First-principles data

HISS gives defect complex V_O + 2 H near the heterointerface of an amorphous HfO₂ film on amorphous In₂O₃ (2.0 Å into the amorphous HfO2 from interface 1) (remark: one site in one model; one charge is only metastable; the passivant doesn't stay bonded at the defect; the same calculation in HSE06 missed its lab check) a +4/+2 CTL referenced to the VBM of amorphous In₂O₃ of 3.54 eV.
HSE06 on r2SCAN+rVV10 geometries predicts that the polar Pca2₁ phase of Hf₀.₅Zr₀.₅O₂ with 6.25 cat.% Gd and compensating vacancies on 1.56% of O sites ((111) film at +3% biaxial strain, one quasi-random Hf15Zr15Gd2O63 cell, lowest unconstrained path found for polarization reversal in 32 formula units) (remark: 4f levels left out) has a calculated E_gap (at the transition state) of 5.03 eV.
r2SCAN+rVV10 gives tBuCOOH adsorbed on bare Mo(110) (coverage 0.89 per nm², intact) a substrate deformation energy E_def,sub of 0.19 eV, an E(adsorbate in adsorbed geometry) − E(relaxed free adsorbate) of 3.58 eV, a ΔE_int of the deformed adsorbate and slab of -5.95 eV and a dispersion component of the adsorption energy from the nonlocal correlation functional of -0.60 eV.
HSE gives the polar Pca2₁ phase of HfO₂ with 12.5 cat.% Gd and 12.5 cat.% Nb (stress-free, one quasi-random Hf24Gd4Nb4O64 cell) (remark: not checked against measurements) a Hill bulk modulus, B_H of 161 GPa and a G_VRH of 96 GPa.
optB88-vdW//rev-vdW-DF2 predicts that the elementary step AlH₂(N(CH₃)₃)* → AlH(N(CH₃)₃)* + H* over the Ni(111) slab (remark: this method puts whole depositions too far uphill) has a ΔE_rxn (species adsorbed separately) of -0.17 eV.
r2SCAN ΔSCF on r2SCAN+rVV10 geometries gives a surface Hf atom (bonded to 6 O, and to O of the adsorbate; 3.2 Å below the adsorbate-free surface's top heavy atom; one of 3 alike) beside intact adsorbed Hf(OMe)4 on amorphous HfO₂ with 6.7 OH groups/nm² (coverage 0.84 per nm²) (remark: its lab check passed, but had no case like this; one small patch, and a learned potential made the glass; its calibration, in a metal, may not carry over; less sure for a transition metal in a compound) a BE(Hf 4f7/2) relative to E_vac of the surface prior to adsorption (single-line experimental calibration) of 20.75 eV.
DLPNO-CCSD(T)/CBS//B3LYP-D4 plus ωB97M-V/SMD solvation with no outer waters and a literature proton hydration energy gives the reaction [Sb(OH)₄(H₂O)₂]⁺(aq) ⇌ [Sb(OH)₅(H₂O)](aq) + H⁺(aq) (remark: the same calculation in ωB97M-V/SMD missed its lab check; the method's mean absolute error on like measurements is 4.4 log units) a pK_a at 25 °C of -5.1.
transition-state theory on HSE06-D3(BJ)//r2SCAN+rVV10 predicts that the reaction Ru(tmm)(CO)3 → Ru(tmm)(CO)2* + CO (Ru(tmm)(CO)3 = tricarbonyl(trimethylenemethane)ruthenium) at a full inhibitor layer of CF3COOH (bound by CF3COOH + OH* → C2O2F3* + H2O; 3.4 per nm²) on amorphous SiO₂ with 4.1 OH/nm² (1.45 nm² cell, gas at 10 Pa) (remark: not checked against measurements; an unconfirmed saddle; one patch of a glass that a learned potential made; the slab has a lower form; with estimated vibrations) has a common logarithm of the forward reaction rate coefficient (per second, from the adsorbed state) at 250 °C of -9.9.
r²SCAN predicts that interstitial C at the asymmetric 64° grain boundary (8 -9 1 12)/(3 2 -5 -18) in hcp Ru (site ranked 44 of 106 from the most stable by a learned potential, 0.8 solute atoms per nm²) (remark: not checked against measurements) has a segregation energy E_seg, referenced to the lowest-energy site in bulk Ru (negative means segregation is favorable) of -0.73 eV.
ωB97X-D3(BJ) gives gaseous HfCl4(PMe3) (name: tetrachloro(trimethylphosphine)hafnium) a ZPE of 3.279 eV.
ωB97X-D3(BJ) predicts that gaseous CH2Br2 (name: dibromomethane) has a ZPE of 0.781 eV, a lowest harmonic vibrational frequency of 176 cm^-1 and a highest harmonic frequency of 3248 cm^-1.
PBE0-D3(BJ)//ωB97X-D3(BJ) gives the product complex of the gas-phase ligand exchange Rh(C2H4)2(acac) + BH3 → RhH(C2H4)2 + BH2OC(CH3)(CHC(CH3)(O)) (singlet; acac: acetylacetonate) (remark: not checked against measurements) a relative enthalpy at 298 K (vs. separated reactants) of -134.3 kJ/mol.